Computed values

[N12] Ag₂Ba₂S₂Se in C2/m (remark: doubtful): mean electronic relative permittivity = 6.334, long-wavelength refractive index (mean over directions) = 2.517
[r²SCAN+D4] AgKO₂ in Cmcm: mean electronic relative permittivity = 4.010, long-wavelength refractive index (mean over directions) = 2.002
[DFT (PBEsol)] AgBa₂Sb in R3m (remark: doubtful): mean electronic relative permittivity = 12.41, long-wavelength refractive index (mean over directions) = 3.523
[DFT (PBEsol)] SnKF₃ in P2₁/m: mean electronic relative permittivity = 2.702, long-wavelength refractive index (mean over directions) = 1.644
[DFT (PBEsol)] BaSr2Pb3Se4S2 in C2: mean electronic relative permittivity = 8.272, long-wavelength refractive index (mean over directions) = 2.876
[DFT (r2SCAN)] ScSeF in Cmcm: mean electronic relative permittivity = 6.181, long-wavelength refractive index (mean over directions) = 2.486
[r²SCAN+D3(BJ)] CaTaNO2 in I4/mcm: mean electronic relative permittivity = 6.998, long-wavelength refractive index (mean over directions) = 2.645
[AK13] GaB₂P₂Sb in P3m1 (remark: doubtful): mean electronic relative permittivity = 9.584, long-wavelength refractive index (mean over directions) = 3.096